compound	space group	system	theory	remark	result
Ta3NbO10	Cm	-	optB86b-vdW	doubtful: it includes the strain energy of another functional's geometry	alloy formation enthalpy from the Cmmm parent compounds Ta2O5 and Nb2O5 -0.312 meV atom⁻¹
(110) CuNiSe2S2 surface	No. 10	d_slab = 5.8 Å	DFT (PBE)	-	N(E) within ~0.2 eV of EF 0.588 states/eV per atom
(110) MoGeSi surface	No. 107	d_slab = 4.6 Å	DFT (PBEsol)	-	vacuum work function 4.31 eV
Ga2SeS	P3m1	sheet, 2 layers	HSE06@PBE	doubtful	E_vac − E_CBM 3.81 eV